Calculated properties

RPBE//r2SCAN+rVV10 gives the reaction aniline → NHPh* + H* (by N-H scission, on the surface's metal atoms) on bare cubic-phase TaN(100) with a distortion (1.54 nm² surface unit cell) (remark: r2SCAN+rVV10 missed its lab check on barriers; a structure isn't fully relaxed; its electronic state is in doubt; the ideal slab's distortion is peculiar to this cell) an Ea from the adsorbed state of 1.04 eV and a TS energy relative to separated reactants of 0.78 eV.

optB88-vdW//r2SCAN+rVV10 predicts that the reaction HfCp(NMe2)3 → Hf(C5H5)(NMe2)2* + NMe2* (HfCp(NMe2)3 = (cyclopentadienyl)tris(dimethylamido)hafnium) on hydroxyl-covered (1̄11) face of monoclinic-phase HfO₂ with 2.3 singly coordinated and 2.3 bridging OH species per nm² (1.31 nm² surface unit cell) (remark: r2SCAN+rVV10 missed its lab check on barriers) has an Ea from the adsorbed state of 0.40 eV and a TS energy relative to separated reactants of -1.00 eV.

r2SCAN+rVV10 predicts that the reaction Ru(C6H6)(chd·H)* + H2 → RuH(C6H6)(chd·H)* + H* (with that H on an atom that held the fragment) on amorphous TiO2 with 4.1 OH per nm², carrying the product of O-H* + Ru(C6H6)(chd) → O-Ru(C6H6)(chd·H)* (1.46 nm² cell) (remark: not checked against measurements; a lower path may exist; one patch of a glass that a learned potential made) has an Ea from the adsorbed state of 1.19 eV and a TS energy relative to separated reactants of 1.10 eV.

r2SCAN+rVV10 predicts that the reaction MoOF3* + H2 → MoHOF2* + HF on disordered RuO2 layer on Ru(0001), with 3.8 OH per nm² (a model of ruthenium's native oxide), carrying the product of O-H* + MoOF4 → O-MoOF3* + HF (1.57 nm² surface unit cell) (remark: not checked against measurements; one patch of a glass that a learned potential made) has an Ea from the adsorbed state of 1.56 eV, a TS energy relative to separated reactants of 1.44 eV, a reaction energy before product desorption, relative to the separated reactants of 0.79 eV, a reaction energy including product desorption, relative to the separated reactants of 1.16 eV and a ΔE_des (gaseous product) of 0.37 eV.

optB88-vdW//r2SCAN+rVV10 predicts that the reaction MoOCl4 → MoOCl4(Cl)* (in which the surface's Si-Cl bond parts, with what it took from the surface in brackets) on α-cristobalite SiO2(101) with 4.9 Cl per nm² (1.63 nm² cell) (remark: r2SCAN+rVV10 missed its lab check on barriers) has an Ea from the adsorbed state of 1.35 eV and a TS energy relative to separated reactants of 0.75 eV.

HSE06-D3(BJ)//r2SCAN+rVV10 gives the reaction Ge-H* + MoCl5 → Ge-MoCl4* + HCl on H-terminated Ge(100)-(2×1), one H per surface dimer atom (1.28 nm² surface unit cell) (remark: r2SCAN+rVV10 missed its lab check on barriers; an electron probably moves on adsorption; its electronic state is in doubt) an Ea from the adsorbed state of 0.46 eV.

HSE06-D3(BJ)//r2SCAN+rVV10 gives the reaction Ru(EtCp)* + H2 → RuH(EtCp)* + H* (with that H on an atom that held the fragment) on amorphous Al₂O₃ surface with an OH density of 7.2 nm⁻² and chemisorbed O-Ru(EtCp)* formed when Ru(EtCp)(dmpd) reacts at O-H* and releases Hdmpd (1.11 nm² surface unit cell) (remark: not checked against measurements; a bond of the adsorbed molecule is much longer than in the gas; one patch of a glass that a learned potential made; the slab has a lower form) an Ea from the adsorbed state of 0.87 eV.

rev-vdW-DF2//r2SCAN+rVV10 gives the reaction Ru(EtCp)* + H2 → RuH* + EtCpH on hydroxylated monoclinic ZrO2(-111), with 4.5 bridging OH per nm², carrying the product of O-H* + Ru(EtCp)(dmpd) → O-Ru(EtCp)* + Hdmpd (1.33 nm² cell) (remark: not checked against measurements; a barrierless path may exist; from a constrained structure, not a true saddle; includes a rearrangement of the surface) an Ea from the adsorbed state of 0.20 eV.

r2SCAN+rVV10 predicts that the reaction Ru(EtCp)2 → Ru(EtCp)* + EtCp* (Ru(EtCp)2 = bis(ethylcyclopentadienyl)ruthenium) on hydroxylated (0001) surface of hexagonal La₂O₃ with 10.0 OH groups per nm² (1.20 nm² surface unit cell) (remark: this method missed its lab check on barriers; crowded by its periodic images; the saddle covers only part of the step; the slab has a lower form; the surface has many forms, and lower ones may exist) has an Ea from the adsorbed state of 2.82 eV and a TS energy relative to separated reactants of 1.82 eV.

r2SCAN+rVV10 gives the reaction Cl* + MoOCl4 → MoOCl5* (bound by one of its O in the place of that Cl) on Cl-terminated Si(100)-(2×1), one Cl per surface dimer atom (1.18 nm² surface unit cell) (remark: this method missed its lab check on barriers) an Ea from the adsorbed state of 1.05 eV and a TS energy relative to separated reactants of 0.60 eV.

rev-vdW-DF2//r2SCAN+rVV10 predicts that the reaction C2H5S* + H2O → C2H6S + OH* at a full inhibitor layer of diethyl sulfide (bound by Et2S → C2H5S* + C2H5*; 2.5 per nm²) on bare Ru(0001) (1.57 nm² cell) (remark: r2SCAN+rVV10 missed its lab check on layers' densities and losses; the reference surface relaxed to a lower form) has an Ea from the adsorbed state of 1.05 eV, a TS energy relative to separated reactants of 0.70 eV, a reaction energy before product desorption, relative to the separated reactants of 0.63 eV, a reaction energy including product desorption, relative to the separated reactants of 1.84 eV and a ΔE_des (gaseous product) of 1.20 eV.

RPBE//r2SCAN+rVV10 predicts that the reaction C4H4N* + H2O → pyrrole + OH* at a full inhibitor layer of pyrrole (bound by pyrrole → C4H4N* + ½ H2; 4.7 per nm²) on pristine W(110) (1.48 nm² surface unit cell) (remark: r2SCAN+rVV10 missed its lab check on layers' densities and losses) has an Ea from the adsorbed state of 1.44 eV, a TS energy relative to separated reactants of 1.39 eV, a reaction energy before product desorption, relative to the separated reactants of -0.05 eV, a reaction energy including product desorption, relative to the separated reactants of -1.10 eV and a ΔE_des (gaseous product) of -1.05 eV.

HSE06-D3(BJ)//r2SCAN+rVV10 gives the reaction Si-H* + RuO4 → Si-(RuO4·H)* on H-covered Si₀.₅Ge₀.₅(100)-(2×1) in which both atoms of every dimer carry one H each (1.22 nm² surface unit cell) (remark: r2SCAN+rVV10 missed its lab check on barriers; a lower, reacted state exists; its electronic state is in doubt; one random arrangement of the alloy) an Ea from the adsorbed state of 0.09 eV.

RPBE//r2SCAN+rVV10 gives the reaction Al(iBu)3 → Al(iBu)2* + iBu* (Al(iBu)3 = triisobutylaluminium) on bare Cu(111) (1.48 nm² cell) (remark: r2SCAN+rVV10 missed its lab check on barriers) an Ea from the adsorbed state of 0.18 eV and a TS energy relative to separated reactants of 1.22 eV.

rev-vdW-DF2//r2SCAN+rVV10 predicts that the reaction RuO4 → RuO3* + O* at a full inhibitor layer of methanesulfonic acid (bound by MeSO3H → CH3SO3* + ½ H2; 5.6 per nm²) on bare TiN(100) surface (1.78 nm² surface unit cell) (remark: not checked against measurements; from a constrained structure, not a true saddle; its electronic state is in doubt; the adsorbed precursor is ionized, so this holds only at about one per cell) has an Ea from the adsorbed state of 4.48 eV.

rev-vdW-DF2//r2SCAN+rVV10 predicts that the reaction Si-H* + MoF6 → Si-F* + MoHF5 on β-Si₃N₄(0001) surface terminated with 6.0 Si-H and 6.0 NH groups per nm² (1.50 nm² surface unit cell) (remark: r2SCAN+rVV10 missed its lab check on barriers; includes a rearrangement of the surface; the adsorbed molecule has a nearly broken bond) has an Ea from the adsorbed state of 1.65 eV.